Within LAK on r2SCAN+rVV10 geometries, 2H-MoS2 (P63/mmc) substitutionally doped with nitrogen to 5.8×10²⁰ cm⁻³ (1.56% of the sulfur sites) (layered bulk crystal, periodic neutral dopants, pristine r2SCAN+rVV10 cell, no SOC) (remark: not checked against measurements) is found to have a change in energy on doping of the lowest level arising from the conduction band edge splitting of 0.025 eV, a spectral weight of the lowest CBM-derived level of 68 %, a shift with doping of the next-to-lowest level of the split conduction band minimum (CBM) of 0.088 eV and a spectral weight of the first excited sublevel of the split conduction band minimum (CBM) of 27 %.
Within LAK on r2SCAN geometries, hexagonal AlN (P63mc) with Sn substituting for 2.78% of the Al atoms (1.3×10²¹ cm⁻³) (neutral dopants in a periodic supercell, undoped r2SCAN lattice parameters, without SOC) (remark: not checked against measurements; the conduction band edge is ill-defined) is found to have a shift upon doping of the lowest component of the split minority-spin CBM of -0.680 eV, a spectral weight of the lowest minority-spin CBM-derived level of 55 %, a change in energy with doping of the next-to-lowest level split from the bottom of the conduction band, for minority spin of 0.478 eV and a 2nd-lowest Ec sublevel spectral weight (minority spin) of 43 %.
Within DFT-r2SCAN, BAs (F-43m) at 3.12% Si occupancy of the B site (1.1×10²¹ Si atoms per cm³) (neutral dopants in a periodic supercell, undoped r2SCAN lattice parameters, without SOC) (remark: not checked against measurements) is found to have a change in energy on doping of the lowest level arising from the conduction band edge splitting of -0.120 eV, a spectral weight of the lowest CBM-derived level of 90 %, a shift with doping of the next-to-lowest level of the split conduction band minimum (CBM) of -0.052 eV and a spectral weight of the first excited sublevel of the split conduction band minimum (CBM) of 9 %.
Within LAK on r2SCAN geometries, hexagonal AlN (P63mc) with S substituting for 2.78% of the N atoms (1.3×10²¹ cm⁻³) (periodic neutral dopants, r2SCAN lattice of the undoped material, dopant site symmetry m, SOC not included) (remark: not checked against measurements) is found to have a shift ΔE of the lowest CBM-derived majority-spin level upon doping of -1.497 eV, a lowest majority-spin CBM sublevel spectral weight of 14 %, a 2nd-lowest majority-spin CBM sublevel shift (doped minus undoped) of 0.087 eV and a majority-spin spectral weight of the second-lowest level of the split bottom of the conduction band of 77 %.
Within TASK on r2SCAN geometries, Zr_Ti-doped cubic SrTiO3 (Pm-3m) at 6.25% Ti-site occupancy (1.0×10^21 cm^-3) (neutral dopants in a periodic supercell, undoped r2SCAN lattice parameters, without SOC) (remark: not checked against measurements; forms that distort the whole host were lower) is found to have a change in energy on doping of the lowest level arising from the conduction band edge splitting of 0.045 eV, a spectral weight of the lowest CBM-derived level of 84 %, a shift with doping of the next-to-lowest level of the split conduction band minimum (CBM) of 0.251 eV and a spectral weight of the first excited sublevel of the split conduction band minimum (CBM) of 14 %.
Within TASK on r2SCAN geometries, BP (F-43m) at 3.12% O occupancy of the P site (1.3×10²¹ O atoms per cm³) (neutral impurities periodically arranged on sites of 3m symmetry, undoped crystal's r2SCAN cell dimensions, no spin-orbit interaction) (remark: not checked against measurements) is found to have a shift ΔE of the lowest CBM-derived majority-spin level upon doping of -1.028 eV, a lowest majority-spin CBM sublevel spectral weight of 7 %, a 2nd-lowest majority-spin CBM sublevel shift (doped minus undoped) of 0.045 eV, a majority-spin spectral weight of the second-lowest level of the split bottom of the conduction band of 59 %, a third-lowest conduction band edge sublevel shift on doping (majority spin) of 0.276 eV and a share of spectral weight in the third-lowest sublevel of the split CBM, majority spin of 29 %.
Within r2SCAN on r2SCAN+rVV10 geometries, HfS2 (P-3m1) with 2.08% of the Hf sites occupied by Ta (3.1×10²⁰ cm⁻³) (layered bulk crystal, periodic neutral dopants, pristine r2SCAN+rVV10 cell, no SOC) (remark: not checked against measurements; its carriers are neither clearly free nor bound; the conduction band edge is ill-defined) is found to have a shift ΔE of the lowest CBM-derived majority-spin level upon doping of -0.218 eV, a lowest majority-spin CBM sublevel spectral weight of 13 %, a 2nd-lowest majority-spin CBM sublevel shift (doped minus undoped) of -0.161 eV, a majority-spin spectral weight of the second-lowest level of the split bottom of the conduction band of 29 %, a third-lowest conduction band edge sublevel shift on doping (majority spin) of 0.049 eV and a share of spectral weight in the third-lowest sublevel of the split CBM, majority spin of 52 %.
Within LAK on r2SCAN geometries, 3C-SiC (F-43m) with Tl on 3.12% of the C sites (1.5×10²¹ cm⁻³) (periodic array of neutral dopants, at the undoped r2SCAN lattice, no spin-orbit coupling) (remark: not checked against measurements; the conduction band edge is ill-defined) is found to have a shift upon doping of the lowest component of the split minority-spin CBM of -0.505 eV, a spectral weight of the lowest minority-spin CBM-derived level of 30 %, a change in energy with doping of the next-to-lowest level split from the bottom of the conduction band, for minority spin of 0.211 eV and a 2nd-lowest Ec sublevel spectral weight (minority spin) of 63 %.